{"compound": "CIF3", "space_group": "Cmc21", "system": "+1.5% biaxial strain in the (010) plane", "method": "SevenNet-0+D3(BJ) (machine-learned potential)", "volume [Å³ per atom]": 20}
{"compound": "Rh3Co", "space_group": "Pm-3m", "system": "+0.75% [110] uniaxial strain", "method": "SevenNet-l3i5 (machine-learned potential)", "volume [Å³ per atom]": 13}
{"compound": "Sr2Fe3O5", "space_group": "Cmmm", "method": "r2SCAN", "volume [Å³ per atom]": 14}
{"compound": "Cu3FeSe2S2", "space_group": "Cmm2", "method": "r2SCAN", "volume [Å³ per atom]": 20}
{"compound": "In2AlAs3", "space_group": "I4/mmm", "method": "r2SCAN", "volume [Å³ per atom]": 21}
{"compound": "Fe3As", "space_group": "Pm-3n", "method": "HSE06", "volume [Å³ per atom]": 13}
{"compound": "MgSe2", "space_group": "C2/c", "method": "PBEsol", "volume [Å³ per atom]": 24}
{"compound": "Ba2HgSe2F2", "space_group": "P-4m2", "method": "SevenNet-0+D3(BJ) (machine-learned potential)", "volume [Å³ per atom]": 25}